Computed values

| Crystal | Space group | Functional | Hole effective mass (harmonic mean over directions) [m0] |
|---|---|---|---|
| ZnCdCs₄Ge₂ | #12 | r²SCAN | 0.642 |